First-principles data

Mo(110)-(2×1) with 0.5 ML of O in threefold hollow sites, C atom (bonded to 2 C and O) of intact adsorbed hexafluoroacetylacetone (enol), coverage 0.89 per nm²
functional: RPBE ΔSCF on r²SCAN+rVV10 geometries
remark: not checked against measurements; at best metastable, as a reacted form is lower
core-level C 1s binding-energy shift (relative to C bonded to O and 2 C in gaseous Hhfac, 1.23, 1.43 and 1.54 Å from its heavy neighbours, after adding the adsorbate-free surface's work function): -3.40 eV

wurtzite AlN with Zn on 4.17% of the cation sites and Zr on 4.17% of the cation sites, stress-free, one quasi-random Al44Zn2Zr2N48 cell
functional: LDA
remark: the same calculation in r2SCAN+rVV10 missed its lab check
optical permittivity perpendicular to c: 4.72
optical permittivity along c: 4.97

gas-phase reaction HN(CH3)2 + Si(OH)(OSiH3)3 → H2O + Si(OSiH3)3(N(CH3)2), second reactant: a molecular model of a lone silanol; surface modeled: silica
functional: ωB97X-D3(BJ)
reaction entropy at 298 K and 1 bar: -28.0 J/(mol K)
zero-point contribution to the reaction enthalpy: -6.2 kJ/mol

amorphous InGaZnO4 with 6.9 OH per nm², O atom (bonded to Mo; accepting an H bond from O) of intact adsorbed MoO2Cl2, coverage 0.86 per nm²
functional: HSE06 ΔSCF on r²SCAN+rVV10 geometries
remark: its lab check passed, but had no case like this; one small patch, and a learned potential made the glass; the surface is metastable, as it has a lower form; partly dissociated, with a bond stretched by over 18%; at best metastable, as a reacted form is lower; a bond of the surface opens
core-level O 1s binding energy (from the vacuum level of the adsorbate-free surface, calibrated to one measured line): 535.78 eV
core-level O 1s binding-energy shift (relative to the substrate's own line): 1.25 eV

monoclinic hafnium dioxide (space group P2_1/c, no. 14), Pd incorporated on the Hf sublattice, net spin 1 μB at charge +1 and 0 μB at charge 0
functional: DD-r²SCAN
remark: such values missed their lab check
relaxation energy (charge +1, from the geometry of charge 0): 1.05 eV
Huang Rhys factor (charge +1, from the geometry of charge 0): 34
effective phonon energy (charge +1, along the +1/0 configuration coordinate): 25 meV
relaxation energy (charge 0, from the geometry of charge +1): 1.08 eV
Huang Rhys factor (charge 0, from the geometry of charge +1): 33
effective phonon energy (charge 0, along the +1/0 configuration coordinate): 27 meV

the gas-phase dissociation NbF5(OH2)⁻ → NbF4(OH2)⁻ (as loosely held pieces) + F
functional: ωB97M-V//ωB97X-D3(BJ)
remark: not checked against measurements
dissociation energy at 0 K: 5.61 eV

GaAs (gallium(III) arsenide), Cu incorporated on the Ga sublattice, charge -2, atom: As with 1 Cu at 2.36 Å and 3 Ga at 2.42 Å, 2.4 Å from the defect
functional: HSE06 ΔSCF on r²SCAN geometries
remark: such values missed their lab check; one k-point can split like atoms by about 0.3 eV
core-level As 3d binding-energy shift (relative to the perfect crystal): -0.95 eV

amorphous SiO2, one He atom, at one cell's bottleneck, in a ring of 6 Si and 6 O atoms, centred 2.31 Å from the nearest atom of the undisturbed glass, closest contact He to O 2.47 Å
functional: r²SCAN+rVV10
remark: not checked against measurements; a learned potential made the glass
barrier to permeation (highest point of the easiest path through the glass, relative to the free gas): 0.14 eV
barrier to diffusion (highest point of the easiest path through the glass, relative to the lowest site): 0.19 eV
zero-point correction to the barrier to permeation: 0.04 eV

bare Ru(0001), band of the S-C stretch of CH2 bonded to C and S (mixed with the skeletal bend at Ru bonded to 9 Ru and S; one mode per cell) at the reacting site after the step EtSH → SEt* + H* (EtSH dissociates at a bond to H), 1.0 nm² cell
functional: PBEsol
remark: such values missed their lab check in r2SCAN+rVV10; the product may have lower forms
harmonic wavenumber: 628 cm-1

one Ge atom adsorbed on clean p(2×2)-reconstructed Si(100) with asymmetric dimers
functional: r²SCAN+rVV10
distance to the nearest Si atom (at the easiest hop's saddle): 2.42 Å
height above the clean surface's outermost atom (at the easiest hop's saddle): 0.97 Å
magnitude of its Hirshfeld spin moment (at the easiest hop's saddle): 0.00 μB

LiAl (lithium aluminide) (space group Fd-3m, no. 227), anti-site disordering, long-range order parameter 0.00, where 1 is ordered and 0 random
functional: LDA on PBEsol geometries
remark: a cell changed shape, which a film might not allow
density of states at the Fermi level: 0.32 states/(eV atom)
energy above the perfect crystal: 0.082 eV/atom

SiO adsorbed on the Al-terminated θ-CuAl2(001) surface
functional: detailed balance with unit sticking on optB88-vdW//rev-vdW-DF2
remark: the same calculation in rev-vdW-DF2 missed its lab check on binding energies
log10 of the desorption rate constant in s⁻¹ (200 °C): -10.7
log10 of the desorption rate constant in s⁻¹ (300 °C): -6.0
log10 of the desorption rate constant in s⁻¹ (400 °C): -2.6

In-Ga-Zn oxide (amorphous, 3:1:1 metal atomic ratio), O atom (bonded to 2 In, 1 Ga and 1 Zn; 3.06 Å from the defect) at an O vacancy (charge 0; the missing O was bonded to 2 In and 2 Zn; nearest metals In at 1.7 Å, Zn at 2.1 Å, In at 2.2 Å, Zn at 2.6 Å and Ga at 3.2 Å)
functional: r2SCAN
remark: not checked against measurements; a learned potential made the glass; with the core hole its sign may differ
initial-state O 1s binding-energy shift (relative to its element's mean in the defect-free film): 0.84 eV
initial-state O 1s binding-energy shift (relative to the same atom without the defect): 0.17 eV

As + Lu system (two neutral atoms in free space), lowest electronic state found, spin-unrestricted
functional: scalar-relativistic r²SCAN
net number of unpaired spins (0.8 Å apart): 2
net number of unpaired spins (0.9 Å apart): 2
net number of unpaired spins (1 Å apart): 2
net number of unpaired spins (1.1 Å apart): 2
net number of unpaired spins (1.2 Å apart): 2
net number of unpaired spins (1.3 Å apart): 0.00

5L-MoSe2 in the AbA-BcB-AbA-BcB-AbA configuration, sites lettered from the bottom, anions in capitals
functional: HSE06 on r²SCAN+rVV10 geometries
remark: not checked against measurements
theoretical band gap: 1.51 eV

defect-pyrochlore-structured BaZrO3, stress-free
functional: r²SCAN+rVV10
remark: not checked against measurements; the defect-pyrochlore cell's phonons weren't tested
energy relative to the perovskite phase: 1593.2 meV per formula unit